{"compound": "Pt(111) with adsorbed RuO₄ and no other surface species or termination layer", "system": "not dissociated, surface concentration 0.94E14 cm-2", "method": "vdW-DF2", "remark": "the same calculation in r2SCAN+rVV10 missed its lab check", "adsorption energy (negative if bound) [eV]": -1.59}
{"compound": "WF₆/ZrN(100), clean surface", "system": "not dissociated, surface concentration 0.73E14 cm-2", "method": "r2SCAN+rVV10", "remark": "this method missed its lab check", "adsorption energy (negative if bound) [eV]": -5.23}
{"compound": "NiCp2 adsorbed on TiN(111), with a full layer of NH in the places of the next N", "system": "not dissociated, surface concentration 1.08E14 cm-2", "method": "rev-vdW-DF2", "remark": "not checked against measurements; an idealized termination", "adsorption energy (negative if bound) [eV]": -0.50}
{"compound": "Cl₂ adsorbate on a fluorinated anatase TiO₂(101) slab with 5.2 nm⁻² terminal F and 5.2 nm⁻² bridging F", "system": "not dissociated, surface concentration 0.86E14 cm-2", "method": "HSE06-D3//r2SCAN+rVV10", "remark": "not checked against measurements", "adsorption energy (negative if bound) [eV]": -0.29}
{"compound": "SiHCl₃ adsorbate on the Si termination of NiSi₂(111) with an existing CH₂CHCH₂ adlayer (5.2 CH₂CHCH₂ nm⁻²)", "system": "lateral cell area: 1.15 nm²", "method": "optB88-vdW//rev-vdW-DF2", "remark": "the same calculation in rev-vdW-DF2 missed its lab check on clean surfaces; the surface itself rearranges; the layer has a lower arrangement that the search missed; the search may have missed a lower arrangement of the layer", "adsorption energy (negative if bound) [eV]": -0.52, "change in adsorption energy from the clean surface (positive if weaker) [eV]": -0.02}
{"compound": "adsorbed Ni(CO)₄ on the Ni-terminated δ-phase Ni₂Si(100) slab (lattice parameters b < a < c) with a preadsorbed Cl coverage of 3.8 nm⁻²", "system": "lateral cell area: 1.05 nm²", "method": "rev-vdW-DF2", "remark": "this method missed its lab check on clean surfaces; the layer rearranges into a higher form than its reference, and a lower one may exist; it may split as it lands", "adsorption energy (negative if bound) [eV]": -1.90}
{"compound": "NH₂ on AlN(10-10) capped by one F per surface Al and one H per surface N", "system": "not dissociated, surface concentration 1.08E14 cm-2", "method": "ωB97M-V//r2SCAN+rVV10", "remark": "not checked against measurements", "adsorption energy (negative if bound) [eV]": -0.58}
{"compound": "Al(CH₃)₃ adsorbed on Rh(211) already carrying 5.6 Al adatoms per square nanometre", "system": "lateral cell area: 1.07 nm²", "method": "RPBE//rev-vdW-DF2", "remark": "the same calculation in rev-vdW-DF2 missed its lab check on clean surfaces; a pose with a barely broken bond is lower; an adsorbed state may be short-lived; it may split as it lands", "adsorption energy (negative if bound) [eV]": -0.21, "change in adsorption energy from the clean surface (positive if weaker) [eV]": 0.56}
{"compound": "TiCpCl3 adsorbed on Al-terminated γ-TiAl(110) precovered with 17.5 Al per nm²", "system": "lateral cell area: 1.37 nm²", "method": "optB88-vdW//rev-vdW-DF2", "remark": "the same calculation in rev-vdW-DF2 missed its lab check on clean surfaces; an adsorbed state may be short-lived", "adsorption energy (negative if bound) [eV]": -1.33}
{"compound": "Ir(MeCp)(cod) adsorbed on Ir(111) precovered with 3.7 N per nm²", "system": "1.61 nm² cell, cod: 1,5-cyclooctadiene", "method": "RPBE//rev-vdW-DF2", "remark": "the same calculation in rev-vdW-DF2 missed its lab check on clean surfaces", "adsorption energy (negative if bound) [eV]": 0.11, "change in adsorption energy from the clean surface (positive if weaker) [eV]": -0.33}
{"compound": "AlH(CH₃)₂ adsorbed on the Al/Cu-terminated (101) surface of θ-CuAl₂", "method": "optB88-vdW//rev-vdW-DF2", "remark": "the same calculation in rev-vdW-DF2 missed its lab check", "adsorption energy (negative if bound) [eV]": -1.39, "formation energy (against Al(s), CH4(g) and H2(g)) [eV]": 0.22}
{"compound": "ScI₃_ad on the Al₃Sc(111) facet terminated by both Al and Sc in the presence of 16.4 preadsorbed aluminum atoms per nm²", "system": "lateral cell area: 1.16 nm²", "method": "optB88-vdW//rev-vdW-DF2", "remark": "the same calculation in rev-vdW-DF2 missed its lab check on clean surfaces; the surface itself rearranges", "adsorption energy (negative if bound) [eV]": -3.35, "change in adsorption energy from the clean surface (positive if weaker) [eV]": 0.30}
{"compound": "Nb(110) with adsorbed CF₂ and no other surface species or termination layer", "system": "not dissociated, surface concentration 0.81E14 cm-2", "method": "r2SCAN+rVV10", "remark": "this method missed its lab check; at best metastable, as a reacted form is lower in r2SCAN+rVV10", "adsorption energy (negative if bound) [eV]": -2.77}
{"compound": "H₂ on (0001)-oriented ruthenium with a preadsorbed MeCp density of 2.5 × 10¹⁴ cm⁻²", "system": "lateral cell area: 1.59 nm²", "method": "RPBE//rev-vdW-DF2", "remark": "the same calculation in rev-vdW-DF2 missed its lab check on clean surfaces; an adsorbed state may be short-lived", "adsorption energy (negative if bound) [eV]": -0.01}
{"compound": "Ni(iPr-amd)2 adsorbed on Ni/Si-terminated NiSi(111) precovered with 0.6 iPr-amd per nm²", "system": "1.54 nm² cell, iPr-amd: N,N'-diisopropylacetamidinate", "method": "r2SCAN+rVV10//rev-vdW-DF2", "remark": "the same calculation in rev-vdW-DF2 missed its lab check on clean surfaces; the surface itself rearranges", "adsorption energy (negative if bound) [eV]": -2.65}
{"compound": "GaMe3 adsorbed on α-cristobalite SiO2(101) with 4.9 NH2 per nm²", "system": "coverage 0.61 per nm², intact", "method": "r2SCAN+rVV10", "remark": "not checked against measurements; the surface is metastable, as it has a lower form", "adsorption energy (negative if bound) [eV]": -1.15}
{"compound": "atomic I adsorbed on Si-terminated Mo3Si(110) precovered with 14.8 F per nm²", "system": "1.35 nm² cell", "method": "RPBE//rev-vdW-DF2", "remark": "the same calculation in rev-vdW-DF2 missed its lab check on clean surfaces; the surface itself rearranges; the layer has a lower arrangement that the search missed; may include a further rebuilding of the surface", "adsorption energy (negative if bound) [eV]": -1.22}
{"compound": "Al(iPr-amd)(CH3)2 adsorbed on Al-terminated NiAl(100)", "system": "iPr-amd: N,N'-diisopropylacetamidinate", "method": "RPBE//rev-vdW-DF2", "remark": "the same calculation in rev-vdW-DF2 missed its lab check; some starts fell apart, so it may be short-lived", "adsorption energy (negative if bound) [eV]": 0.32, "formation energy (against Al(s), CH4(g), NH3(g) and H2(g)) [eV]": 8.92}
{"compound": "MoCp2Cl2 adsorbed on Mo(110) precovered with 11.4 Si per nm²", "system": "lateral cell area: 1.75 nm²", "method": "RPBE//rev-vdW-DF2", "remark": "the same calculation in rev-vdW-DF2 missed its lab check on clean surfaces; the surface itself rearranges", "adsorption energy (negative if bound) [eV]": 0.15}
{"compound": "RuCp2 adsorbed on fluorinated wurtzite ZnO(0001), with 5.6 bridging F per nm²", "system": "coverage 0.92 per nm², intact", "method": "rev-vdW-DF2//r2SCAN+rVV10", "remark": "not checked against measurements; the slab has an unscreened polarization field; a bond of the surface opens", "adsorption energy (negative if bound) [eV]": -0.99}
{"compound": "Al(N(CH3)2)2Cl on the Al termination of Ni2Al3(10-11)", "method": "r2SCAN+rVV10//rev-vdW-DF2", "remark": "the same calculation in rev-vdW-DF2 missed its lab check", "adsorption energy (negative if bound) [eV]": -3.58, "formation energy (against Al(s), CH4(g), NH3(g), HCl(g) and H2(g)) [eV]": -0.94}
{"compound": "Si2H6 adsorbed on aminated monoclinic HfO2(001), with 3.8 bridging NH2 and 3.8 bridging OH per nm²", "system": "coverage 0.95 per nm², intact", "method": "r2SCAN+rVV10", "remark": "not checked against measurements; the surface is metastable, as it has a lower form", "adsorption energy (negative if bound) [eV]": -0.50}
{"compound": "MoO₂Cl₂/InAs(110), clean surface", "system": "not dissociated, surface concentration 0.64E14 cm-2", "method": "r2SCAN+rVV10", "remark": "this method missed its lab check", "adsorption energy (negative if bound) [eV]": -1.40}
{"compound": "atomic N adsorbed on zinc-blende ZnS(110), with one H2S for each top Zn, a third of them split into SH and H", "system": "coverage of 0.82 × 10¹⁴ cm⁻²", "method": "r2SCAN+rVV10", "remark": "not checked against measurements; the surface is metastable, as it has a lower form; at best metastable, as a reacted form is lower in r2SCAN+rVV10", "adsorption energy (negative if bound) [eV]": -2.11, "adsorption energy (against half a free N2 molecule) [eV]": 2.69}
{"compound": "Co(acac)3 adsorbed on Si-terminated CoSi2(111) precovered with 16.1 Si per nm²", "system": "1.49 nm² cell, acac: acetylacetonate", "method": "r2SCAN+rVV10//rev-vdW-DF2", "remark": "the same calculation in rev-vdW-DF2 missed its lab check on clean surfaces", "adsorption energy (negative if bound) [eV]": -2.28}
{"compound": "ZnEt2 adsorbed on bare rutile GeO2(110)", "system": "not dissociated, surface concentration 0.93E14 cm-2", "method": "RPBE-D3//r2SCAN+rVV10", "remark": "not checked against measurements; depends on the slab's thickness; at best metastable, as a reacted form is lower in r2SCAN+rVV10", "adsorption energy (negative if bound) [eV]": -0.91}
{"compound": "MeOH adsorbed on bare Ge(111), with adatoms and rest atoms (2×2)", "system": "not dissociated, surface concentration 0.60E14 cm-2", "method": "r2SCAN+rVV10", "remark": "this method missed its lab check", "adsorption energy (negative if bound) [eV]": -0.41}
{"compound": "W(NtBu)2(NMe2)2 adsorbed on bare MgO(100)", "system": "not dissociated, surface concentration 0.57E14 cm-2", "method": "HSE06-D3//r2SCAN+rVV10", "remark": "not checked against measurements", "adsorption energy (negative if bound) [eV]": -2.18}
{"compound": "CF₂/diamond(111) with 1 ML of H atop the surface C atoms", "system": "not dissociated, surface concentration 1.14E14 cm-2", "method": "RPBE-D3//r2SCAN+rVV10", "remark": "not checked against measurements", "adsorption energy (negative if bound) [eV]": -0.11}
{"compound": "SiMe3(NHSiMe3) adsorbed on Si(111), with one Cl on each top Si atom", "system": "not dissociated, surface concentration 0.87E14 cm-2", "method": "rev-vdW-DF2//r2SCAN+rVV10", "remark": "not checked against measurements", "adsorption energy (negative if bound) [eV]": -0.44}
{"compound": "SiBr₃I on the Si-terminated (110) surface of Mo₅Si₃", "method": "optB88-vdW//rev-vdW-DF2", "remark": "the same calculation in rev-vdW-DF2 missed its lab check", "adsorption energy (negative if bound) [eV]": -0.85, "formation energy (against HBr(g), SiH4(g), HI(g) and H2(g)) [eV]": -3.84}
{"compound": "SiCl₄ adsorbed on the silicon-terminated (112) face of tetragonal MoSi₂ already covered with 14.5 fluorine atoms per square nanometer", "system": "lateral cell area: 1.24 nm²", "method": "r2SCAN+rVV10//rev-vdW-DF2", "remark": "the same calculation in rev-vdW-DF2 missed its lab check on clean surfaces; the surface itself rearranges; the layer has a lower arrangement that the search missed; may include a further rebuilding of the surface", "adsorption energy (negative if bound) [eV]": -0.55, "change in adsorption energy from the clean surface (positive if weaker) [eV]": -0.12}